Compound  Space group  Case  Theory  Remark  Substitutional energy [eV]
LaZnSi  P63/mmc  In dopant on a Zn site, 1/12 substitution  r2SCAN+SOC  doubtful: it includes the strain energy of another functional's geometry  0.21
zircon-type ZrSiO4  -  Li dopant on a Si site, 1/6 substitution  DFT-PBEsol  -  10.67
Ni4Cu3Al  Pmm2  Hg dopant on an Al site, 1/4 substitution  DFT-r2SCAN  -  2.41
Y4C5  Pbam  Ge dopant on a C site (site 3 of 3), 1/20 substitution  DFT-r2SCAN  -  1.97
monocalcium aluminate  P21/m  Na dopant on an Al site (site 1 of 2), 1/8 substitution  DFT-HSE06  doubtful: it includes the strain energy of another functional's geometry  9.65
sodium triniobate  Pmmn  Ta dopant on a Nb site (4-fold site), 1/12 substitution  MACE-MPA-0+D3(BJ) (machine-learned potential)  -  -1.04
Sr2NbN3  C2/c  Si dopant on a N site (site 3 of 4), 1/12 substitution  r2SCAN+D3(BJ)  -  3.78
aluminum  P4132  substitutional Zn (site 1 of 2), 1/40 substitution  r2SCAN+D3(BJ)-ATM  -  0.13
InAsS4  I-4  Ga substituting for In, 1 in 5  DFT-HSE06  doubtful: it includes the strain energy of another functional's geometry  -0.25
ZrTi2MoN2  P2/m  C dopant on a N site (next to 4 Ti and 2 Zr), 1/8 substitution  DFT-r2SCAN  -  2.09
Pd3Sn2S2  I213  Sb dopant on a Sn site, 1/8 substitution  PET-OMat-S (machine-learned potential)  -  0.36
AgHgSI  P212121  Br dopant on an I site, 1/8 substitution  DFT-HSE06  -  -0.21
Hf5In3  P63/mcm  W dopant on a Hf site (8-fold site), 1/20 substitution  MS0  doubtful: it includes the strain energy of another functional's geometry  0.91
NaCa2AgBr6  R3  Lu dopant on a Ca site (site 1 of 2), 1/6 substitution  DFT-PBEsol  -  2.20
Mn3Fe4  R3  Ni dopant on a Fe site (site 2 of 2), 1/20 substitution  r2SCAN+rVV10  doubtful: it includes the strain energy of another functional's geometry  -2.96
TiAl3-type Pd3In  I4/mmm  Ti dopant on an In site, 1/8 substitution  WC  doubtful: it includes the strain energy of another functional's geometry  -0.55